First-principles data

SevenNet-l3i5 (machine-learned potential) run on Co₄Rh [I4/m] finished: lowest Γ-point phonon frequency excluding acoustic modes (imaginary reported as negative) = 146.7 cm⁻¹
r²SCAN run on Si [C2/m], under 1 GPa pressure finished: lowest Γ-point phonon frequency excluding acoustic modes (imaginary reported as negative) = 95.74 cm⁻¹, κ_l,avg (300 K) = 64.16 W m⁻¹ K⁻¹, direction-averaged lattice contribution to the thermal conductivity at room temperature with every element isotopically pure = 66.72 W m⁻¹ K⁻¹ [observed: Si (diamond, Fd-3m) at ambient pressure: thermal conductivity 1.5 W/(cm K), or 150 W/(m K)]